Computed values

We ran r²SCAN+rVV10 on an antiparallel bilayer of CdI2-type ZnCl2 on HfS2 midway between AbC AcB and AbC BaC stacking (sites lettered from the bottom, anions in capitals, strained to a common lattice) (remark: not checked against measurements) and found that its energy relative to AbC AcB stacking is 14.80 meV per unit cell, its interlayer spacing between the facing atomic planes is 3.195 Å and its electrostatic potential step (vacuum above minus below) is 70.2 mV.

When a bilayer of ZrSSe (S-Zr-Se from the bottom) in AbC CbA stacking (site letters run upward through the stack, cations lowercase and anions uppercase) is calculated with r²SCAN+rVV10 (remark: not checked against measurements), the energy relative to AbC AcB stacking is 63.57 meV per unit cell, the interlayer spacing between the facing atomic planes is 3.630 Å and the electrostatic potential step (vacuum above minus below) is -159.4 mV.

When an antiparallel bilayer of CdI2-type ZnBr2 on ZrS2 midway between AbC AcB and AbC BaC stacking (stacking listed bottom to top, anions in uppercase, layers strained to a common in-plane lattice constant) is calculated with r²SCAN+rVV10 (remark: not checked against measurements), the energy relative to AbC AcB stacking is 15.96 meV per unit cell, the interlayer spacing between the facing atomic planes is 3.273 Å and the electrostatic potential step (vacuum above minus below) is 86.8 mV.

When a heterobilayer of SnSSe atop SnSe2 obtained from AbC CbA stacking by shifting the upper layer 5/12 of the cell's long diagonal, S-Sn-Se from the bottom (heterostructure strained to a common lattice, labels start at the bottom plane, capital letters mark anions, AbC AcB stacking sits at 1/3) is calculated with r²SCAN+rVV10 (remark: not checked against measurements), the energy relative to AbC AcB stacking is 10.24 meV per unit cell, the interlayer spacing between the facing atomic planes is 3.151 Å and the electrostatic potential step (vacuum above minus below) is 254.3 mV.

We ran r²SCAN+rVV10 on a heterobilayer of HfSSe atop SnS2 obtained from AbC CbA stacking by shifting the upper layer 5/12 of the cell's long diagonal, S-Hf-Se from the bottom (heterostructure strained to a common lattice, labels start at the bottom plane, capital letters mark anions, AbC AcB stacking sits at 1/3) (remark: not checked against measurements) and found that its energy relative to AbC AcB stacking is 5.81 meV per unit cell, its interlayer spacing between the facing atomic planes is 3.163 Å and its electrostatic potential step (vacuum above minus below) is -18.5 mV.

We ran r²SCAN+rVV10 on an antiparallel bilayer of CdI2-type ZnCl2 on PtS2 with its upper layer shifted 5/6 of the cell's long diagonal from AbC CbA stacking (heterostructure strained to a common lattice, labels start at the bottom plane, capital letters mark anions, AbC AcB stacking sits at 1/3) (remark: not checked against measurements) and found that its energy relative to AbC AcB stacking is 35.84 meV per unit cell, its interlayer spacing between the facing atomic planes is 3.454 Å and its electrostatic potential step (vacuum above minus below) is 90.5 mV.

We ran optB86b-vdW on an antiparallel bilayer of CdI2-type ZnCl2 in AbC CbA stacking (site letters run upward through the stack, cations lowercase and anions uppercase) (remark: not checked against measurements) and found that its energy relative to AbC AcB stacking is 50.06 meV per unit cell and its interlayer spacing between the facing atomic planes is 3.576 Å.

We ran r²SCAN+rVV10 on a heterobilayer of PtSSe atop PtSe2 obtained from AbC CbA stacking by shifting the upper layer 5/6 of the cell's long diagonal, Se-Pt-S from the bottom (heterostructure strained to a common lattice, labels start at the bottom plane, capital letters mark anions, AbC AcB stacking sits at 1/3) (remark: not checked against measurements) and found that its energy relative to AbC AcB stacking is 66.10 meV per unit cell, its interlayer spacing between the facing atomic planes is 3.537 Å and its electrostatic potential step (vacuum above minus below) is -727.2 mV.